DFT results

## hexagonal hafnium niobium nitride (Hf11Nb5N16) (#187)
r²SCAN results
calculated density: 12.16 g cm⁻³
energy above the convex hull of competing phases: 73 meV/atom
cohesive energy Ec: 7.29 eV/atom
density of states at the Fermi level: 0.39 per eV per atom

## monoclinic ordered K0.25Na0.75GaTe2 (#9)
r2SCAN+rVV10 results
calculated density: 4.59 g cm⁻³
energy above the convex hull of competing phases: 14 meV/atom
cohesive energy Ec: 3.00 eV/atom

## monoclinic MnSe2O7 (#15)
r2SCAN+U+rVV10 results
calculated density: 3.59 g cm⁻³
energy above the convex hull of competing phases: 113 meV/atom

## CsBa4O4 (Cmcm)
r2SCAN+rVV10 results
calculated density: 4.47 g cm⁻³
energy above the convex hull of competing phases: 83 meV/atom
cohesive energy Ec: 4.78 eV/atom
density of states at the Fermi level: 0.15 per eV per atom

## CoTe3 (R-3)
r²SCAN results
calculated density: 7.32 g cm⁻³
energy above the convex hull of competing phases: 104 meV/atom
cohesive energy Ec: 2.91 eV/atom
density of states at the Fermi level: 0.30 per eV per atom

## NiSn3As4 (I-42m)
r2SCAN+rVV10 results
calculated density: 5.77 g cm⁻³
energy above the convex hull of competing phases: 79 meV/atom
cohesive energy Ec: 3.53 eV/atom
density of states at the Fermi level: 0.13 per eV per atom

## orthorhombic titanium vanadium boride (TiV2B4) (#71)
PBEsol results
calculated density: 5.30 g cm⁻³
energy above the convex hull of competing phases: 18 meV/atom
density of states at the Fermi level: 0.18 per eV per atom

## tetragonal CoMn4GeB2 (#140)
revTPSS results
calculated density: 7.59 g cm⁻³
density of states at the Fermi level: 0.59 per eV per atom

## rhombohedral NiNaAsO4 (#148)
r2SCAN+U results
calculated density: 3.91 g cm⁻³
energy above the convex hull of competing phases: -9 meV/atom

## tetragonal Hf-Ni compound HfNi3 (#139)
r²SCAN results
calculated density: 11.66 g cm⁻³
energy above the convex hull of competing phases: 58 meV/atom
cohesive energy Ec: 5.52 eV/atom
density of states at the Fermi level: 0.32 per eV per atom

## cubic lead tungsten oxide (PbW2O8) (#198)
r²SCAN results
calculated density: 5.85 g cm⁻³
energy above the convex hull of competing phases: 138 meV/atom
cohesive energy Ec: 5.61 eV/atom

## rhombohedral magnesium tungsten oxide (Mg3WO6) (#146)
r²SCAN results
calculated density: 5.60 g cm⁻³
energy above the convex hull of competing phases: 19 meV/atom
cohesive energy Ec: 5.77 eV/atom

## orthorhombic Sc4SiS2 (#63)
r²SCAN results
calculated density: 3.35 g cm⁻³
energy above the convex hull of competing phases: 35 meV/atom
cohesive energy Ec: 5.30 eV/atom
density of states at the Fermi level: 0.66 per eV per atom

## Y4C7 (P21/c)
r²SCAN results
calculated density: 4.58 g cm⁻³
energy above the convex hull of competing phases: -36 meV/atom
cohesive energy Ec: 6.79 eV/atom
density of states at the Fermi level: 0.00 per eV per atom

## tetragonal Ta8SbS (#99)
r²SCAN results
calculated density: 14.49 g cm⁻³
energy above the convex hull of competing phases: 73 meV/atom
cohesive energy Ec: 7.16 eV/atom
density of states at the Fermi level: 0.78 per eV per atom

## orthorhombic YLaSiPoO4 (#57)
r²SCAN results
calculated density: 6.85 g cm⁻³
cohesive energy Ec: 6.40 eV/atom

## trigonal Ag15Li3IBr17 (#157)
r2SCAN+D4 results
calculated density: 5.09 g cm⁻³
energy above the convex hull of competing phases: 67 meV/atom

## orthorhombic silver sulfide (Ag2S) (#19)
r²SCAN results
calculated density: 6.89 g cm⁻³
energy above the convex hull of competing phases: 13 meV/atom
cohesive energy Ec: 3.01 eV/atom
experiment: Ag2S (P21/c): cohesive energy = 3.03 eV per atom (heats of formation); Ag2S (β, acanthite, P21/c): density = 7.326 g/cm³

## GaV3O9 (C2/c)
r²SCAN results
calculated density: 3.12 g cm⁻³
energy above the convex hull of competing phases: 5 meV/atom
cohesive energy Ec: 5.67 eV/atom

## hexagonal Ni2GeAs (#187)
r²SCAN results
calculated density: 7.93 g cm⁻³
energy above the convex hull of competing phases: 5 meV/atom
cohesive energy Ec: 4.29 eV/atom
density of states at the Fermi level: 0.58 per eV per atom

## rhombohedral potassium bismuth oxide (KBiO3) (#148)
r2SCAN+rVV10 results
calculated density: 5.84 g cm⁻³
energy above the convex hull of competing phases: -38 meV/atom
cohesive energy Ec: 3.72 eV/atom

## Co7Pt24Si (Pm-3m)
r²SCAN results
calculated density: 18.32 g cm⁻³
energy above the convex hull of competing phases: 39 meV/atom
cohesive energy Ec: 5.59 eV/atom
density of states at the Fermi level: 0.81 per eV per atom

## HgCrO4 (Pmn21)
r2SCAN+U results
calculated density: 5.97 g cm⁻³
energy above the convex hull of competing phases: 12 meV/atom
experiment: HgCrO4 (monoclinic): density = 6.06 g/cm³ (298 K)

## tetragonal Pd-Cu-Ag compound Pd2CuAg (#123)
r2SCAN+rVV10 results
calculated density: 11.07 g cm⁻³
energy above the convex hull of competing phases: 14 meV/atom
cohesive energy Ec: 4.13 eV/atom
density of states at the Fermi level: 0.46 per eV per atom